compound & symmetry & system & theory & theoretical band gap [eV] \\
\hline
ordered HgS$_{0.5}$Te$_{0.5}$ & P4/nmm & at 3 GPa & PBEsol & 0.00 \\